First-principles data

According to r²SCAN+rVV10, C26H20MnN10O4S2 (P-1) has an unsigned quadrupole coupling constant (QCC) of S of 34.1 MHz and a position of the highest-frequency peak in the sulfur NQR spectrum of 17.1 MHz.